Calculated properties

formula; space group; case; functional; surface energy σ [J/m^2]
PdPt₃Pb₄; P6̄2m, #189; (0001) facet; r2SCAN; 0.38
Ge23RuN32; P-43m; (100) surface; r2SCAN; 1.96